DFT results

Within DD-PBE0 on HSE06 geometries, the Zr<sub>Hf</sub>–C<sub>O</sub> pair in baddeleyite-type hafnium dioxide (charge -1, spin 1/2, on the O site with 4 Hf at a mean 2.20 Å, about C1 symmetry, nucleus: Hf with 6 O at 2.08 to 2.24 Å and 1 C at 2.21 Å, 2.21 Å from the atom with the most spin) (remark: this charge is never the stable one) is found to have a net spin on the atom (in its Voronoi cell) of -0.002 electrons.
Beryllium on the aluminum sublattice at the Al core of an undissociated 60° perfect dislocation in aluminum arsenide (space group #216) (Burgers vector 1/2⟨110⟩, line along ⟨110⟩, glide plane (111), core structure: glide set, with a 5/7 ring and a single period, one defect per 16.1 Å of line) was studied in HSE06 on r2SCAN geometries (remark: the same calculation in r2SCAN missed its lab check in Si; includes the potential of a charged line, which depends on the cell), where its binding energy to the dislocation (positive if they attract, Fermi level 0.43 eV above the valence band) equals 1.25 eV and its binding energy to the dislocation (positive if they attract, Fermi level 1.48 eV above the valence band) equals 0.47 eV.
polar orthorhombic (Pca21) ZrO2 with Be on 3.12% of the cation sites and compensating vacancies on 1.56% of the O sites ((001) film at +2% biaxial strain, one quasi-random Zr31BeO63 cell, uniform polarization reversal with the polar and spacer layers swapping roles) was studied in r2SCAN+rVV10 (remark: not checked against measurements), where its energy of the reversed state relative to the start, with the dopants left in place equals 4.6 meV per formula unit and its spontaneous polarization (half the charge switched along c) equals 38.5 μC/cm².
Within LAK on r2SCAN geometries, a Zn atom (bonded to 4 O; 2.82 Å from the defect) at interstitial H (charge -1; as H on metal; nearest metals Zn at 1.7 Å, Zn at 1.7 Å, Zn at 2.8 Å, Zn at 3.1 Å and Ga at 3.2 Å) in amorphous Ga-Zn oxide (Ga:Zn = 1:1) (remark: such values missed their lab check; a learned potential made the glass; usually not the lowest form at this charge) is found to have a quadrupole coupling C_Q of ⁶⁷Zn of -21.4 MHz.